HISS run on LuAu4 (I4/m, no. 87) finished: DOS near E_F (about ±0.4 eV) = 0.209 states/eV per atom
r2SCAN+SOC run on CsVCl6 (F-43m, no. 216), (110)-oriented surface, 17.7-Å-thick slab (remark: doubtful: it includes the strain energy of another functional's geometry) finished: E_surf = 0.05 J m⁻²
PBEsol run on Y2RhSi2 (P4/mbm), (100) surface, 9.7 Å film finished: DOS near E_F (about ±0.2 eV) = 0.742 states/eV per atom
r2SCAN run on MgY2AlN (P4/mmm, no. 123), substitutional oxygen on the nitrogen site, 1 out of 8 finished: substitution energy E_sub = -2.46 eV
r2SCAN run on Zr5Ge2Sb (Fmmm, no. 69), neutral zirconium on the germanium site, periodic cell with 32 atoms finished: DOS near E_F (about ±0.4 eV) = 0.752 states/eV per atom
HSE06 run on InGa4P4Sb (Imm2), (100) surface, 4.0 Å film finished: ionization potential (IP) = 5.86 eV
LDA run on CsBr2 (I4/mmm, no. 139), (110)-oriented surface, 13.8-Å-thick slab (remark: doubtful: it includes the strain energy of another functional's geometry) finished: E_surf = 0.10 J m⁻²
PBEsol run on Mn2B (I4/mcm, no. 140), substitutional silver on the manganese site, 1 out of 16 (remark: doubtful: the cells may be in different spin or electronic states, so their differences needn't come from the stated change) finished: substitution energy E_sub = 3.64 eV
LDA+U run on UCoO4 (Imma, no. 74) finished: largest local magnetic moment (spin contribution) = 2.386 μB
PBEsol run on Pt3Cu2Al2 (R3m), Ag substituting for Pt (next to 3 Al, 3 Cu and 6 Pt), 16.7% Ag finished: DOS near E_F (about ±0.4 eV) = 0.439 states/eV per atom
PET-OMat-S (machine-learned potential) run on CrB-type ZrAl (Cmcm), Ta substituting for Zr, 1 in 12 finished: substitution energy E_sub = 0.65 eV
LDA run on Ca2SnTe3 (Immm, no. 71) finished: VRH shear modulus G = 27.49 GPa, polycrystalline Young's modulus (Hill) = 68.80 GPa, VRH Poisson's ratio = 0.251, longitudinal wave velocity of the polycrystalline aggregate = 3.969 km s⁻¹, v_t (polycrystal) = 2.287 km s⁻¹, Debye characteristic temperature from elastic data = 241.7 K
PBEsol run on hexagonal ZrO (P-62m), B substituting for O, 1 in 18 finished: DOS near E_F (about ±0.4 eV) = 0.202 states/eV per atom
r2SCAN run on Pt3CuAl6 (P3m1, no. 156) finished: DOS near E_F (about ±0.4 eV) = 0.172 states/eV per atom
r2SCAN run on MnCo3Ni4Al8 (I4/mmm, no. 139) (remark: doubtful) finished: average volume per atom = 12.0 Å³ per atom
SCAN+rVV10 run on Ti5Sb (Cmmm, no. 65), (010)-oriented surface, 6.5-Å-thick slab finished: electron work function = 4.64 eV
HSE06 run on AlB2-type VB2 (P6/mmm, no. 191), substitutional tellurium on the boron site, doped with 6.25% tellurium finished: DOS near E_F (about ±0.4 eV) = 0.397 states/eV per atom
r2SCANh run on KNaMg2Bi2 (P4mm), neutral Mg vacancy, 24-atom cell finished: calculated max. energy gap near E_F = 0.511 eV, calculated HOMO-LUMO gap = 0.000 eV
HSE06+D3(BJ) run on Bi10Se3 (R-3m, no. 166), substitutional phosphorus on the selenium site (3-fold site), 1 out of 12 finished: calculated HOMO-LUMO gap = 0.000 eV
HSE06 run on CaZrO3, (010) film, thickness t ≈ 10 Å (ordered-cell indices), Sr substitution at the outermost Ca sites finished: calculated band-gap energy = 2.17 eV
HSE12s run on CaHfN2 (R-3m, no. 166), (10-10)-oriented surface, 9.4-Å-thick slab (remark: doubtful: it includes the strain energy of another functional's geometry) finished: E_surf = 3.50 J m⁻²
r2SCAN run on CaPd4In2Sn (R-3m), Ge substituting for Sn, 14.3% Ge finished: DOS near E_F (about ±0.4 eV) = 0.319 states/eV per atom
HSE06 run on ordered Hf0.5Ti0.5WSi2 (Pm, no. 6), substitutional aluminum on the silicon site (site 1 of 4), 1 out of 16 finished: DOS near E_F (about ±0.4 eV) = 0.329 states/eV per atom
PBEsol run on NbPt6In (P4/mmm, no. 123), substitutional tungsten on the niobium site, 1 out of 4 finished: substitution energy E_sub = 2.07 eV
HSE06 run on Pb5CdSe3Te3 (Pmm2), neutral Te-on-Pb antisite (site 1 of 5), 24-atom cell, from the pure elements (remark: doubtful: it includes the strain energy of another functional's geometry) finished: E_f = 2.39 eV
LDA run on TaIrCo (P6_3/mmc, no. 194), substitutional niobium on the tantalum site, doped with 8.33% niobium finished: DOS near E_F (about ±0.4 eV) = 0.682 states/eV per atom
HISS run on Y2Fe3Si (P6_3/mmc, no. 194), (10-10)-oriented surface, 13.2-Å-thick slab (remark: doubtful: it includes the strain energy of another functional's geometry) finished: E_surf = 0.76 J m⁻²
PBEsol run on IrFe8 (I4/mmm) (remark: doubtful) finished: formation energy per atom = 0.03 eV/atom
SevenNet-l3i5 (machine-learned potential) run on Mg2AgGaSe2S2 (Fmm2, no. 42) finished: bulk modulus B = 50 GPa
vdW-DF3-opt1 run on PdAu (C2/m, no. 12) (remark: doubtful: the average over energy may be far from the value at the Fermi level itself, and can even change the other way) finished: DOS near E_F (about ±0.4 eV) = 0.975 states/eV per atom
r2SCAN run on Ca2BiO4 (I4_1/amd, no. 141), substitutional molybdenum on the bismuth site, 1 out of 4 finished: spin polarization near the Fermi level = -41.09 %, largest local magnetic moment (spin contribution) = 0.114 μB
HSE06 run on Pd3In2Sb, (110) film, about 12 Å thick (on the ordered crystal's own axes), with Cd for the outermost In finished: calculated band-gap energy = 0.00 eV